NaAlAsH in P6_3mc, hexagonal, -1% uniaxial strain along [11-20] by DFT-PBEsol => calculated direct gap Eg,dir 2.407 eV
ZrRuN in P4/nmm, tetragonal by DFT-PBEsol => lowest zone-center optical phonon frequency (negative if imaginary) 132.7 cm-1
FeCd2Ag in P4/mmm, tetragonal, +3% biaxial strain in the (001) plane by DFT-PBEsol => lattice parameter a 2.953 Å, lattice constant c 7.710 Å, theoretical density 9.593 g/cm3, nearest-neighbor distance averaged over all atoms 2.804 Å, shortest Ag nearest-neighbour distance 2.920 Å, longest center-to-vertex distance in the Ag coordination polyhedron 2.953 Å
Ti4Ag in I4/mmm, tetragonal by rMS-RPBEl => atomic volume 17 Å³ per atom
ordered AlSb0.5As0.5 in P4/mmm, tetragonal, +2.4% uniaxial strain along [110] by hybrid DFT (HSE06) => calculated bandgap 0.0 eV
beta-indium monoselenide, +1% uniaxial strain along [1-100] by r²SCAN+D3(BJ)-ATM => atomic volume 30 Å³ per atom
CsRbLi2Br4 in Amm2 by DFT (r2SCAN) => ΔHf -2.0 eV per atom
Ta3Ti2CN4 in P3m1 by DFT-PBEsol => C13 114.9 GPa, C33 801.3 GPa, C44 130.8 GPa, max. atomic spin moment ms 0.323 Bohr magnetons, Poisson's ratio νH in the Hill approximation 0.248, longitudinal wave velocity of the polycrystalline aggregate 7.020 km/s
cubic inverse perovskite Ca3GeO, +1.5% uniaxial strain along [001], other dimensions held by hybrid DFT (HSE06) => nearest-neighbor distance averaged over all atoms 2.561 Å, shortest O nearest-neighbour distance 2.358 Å, longest center-to-vertex distance in the O coordination polyhedron 2.394 Å
V4Au3 in P6/mmm, hexagonal by mTASK => mean density of states in a window of roughly ±0.4 eV centred on EF 1.181 states/eV per atom
Ba9Te2Se in C2/m, monoclinic by PET-OMAD-S (machine-learned potential) => Voigt–Reuss–Hill shear modulus 5.84 GPa, E_Hill 15.00 GPa, highest zone-center phonon frequency of the computed cell 121.0 cm-1, formation energy referenced to the R-3m phases of Ba3Se and Ba3Te 3.313 meV per atom, Poisson's ratio νH in the Hill approximation 0.283, longitudinal wave velocity of the polycrystalline aggregate 2.188 km/s
Ag6In in C2/m, monoclinic by PET-OMAD-S (machine-learned potential) => ΔHf 0.0 eV per atom